Simulation summary

Task: estimate the TM result for the neutral point defect V_Se (next to 3 Cr and 1 Zn) in Zn2Cr3GaSe8 (R-3m) (28-atom host supercell) (remark: not the ground state; doubtful: the moment doesn't fit the electron count, so bands are partly filled on this k-mesh).
Answer: cell spin magnetic moment 19.34 μ_B and maximum atom-resolved spin moment 3.321 μ_B

Task: estimate the vdW-DF-C09 result for a rubidium-on-potassium substitution in perovskite VKF3 (1/8 substitution) (remark: not the ground state).
Answer: cell spin magnetic moment 24 μ_B and maximum atom-resolved spin moment 2.686 μ_B

Q: What does r2SCAN+D3(BJ) give for the point defect S_N in C3N (Cmmm) (with 25% sulfur)?
A: The cell spin magnetic moment is 0.979 μ_B and the maximum atom-resolved spin moment is 0.388 μ_B.

Task: estimate the BEEF-vdW result for the neutral point defect V_Pt (site 1 of 4) in Mn2Pt9Pd (P4/mmm) (48-atom host supercell) (remark: doubtful).
Answer: cell spin magnetic moment 37.38 μ_B

Task: estimate the mBJ result for the neutral point defect V_P in Al2PAs (P-4m2) (32-atom host supercell).
Answer: cell spin magnetic moment 1 μ_B and maximum atom-resolved spin moment 0.036 μ_B

Task: estimate the PBEsol result for a neutral Mn vacancy in Mn2Cr3FeO8 (R-3m) (28-atom cell) (remark: doubtful: the moment doesn't fit the electron count, so bands are partly filled on this k-mesh).
Answer: cell spin magnetic moment 8.041 μ_B and maximum atom-resolved spin moment 3.779 μ_B

Q: What does PBEsol give for the point defect Rb_Ba in Ba3W2O9 (R-3c) (sublattice concentration 1/6)?
A: The cell spin magnetic moment is 1 μ_B and the maximum atom-resolved spin moment is 0.238 μ_B.

Task: estimate the PBEsol result for the point defect Ta_Hg in stannite-type Cu2HgSiTe4 (sublattice concentration 1/5) (remark: doubtful: a missing or small moment may come from starting with too little spin, or none).
Answer: cell spin magnetic moment 0.499 μ_B and maximum atom-resolved spin moment 0.209 μ_B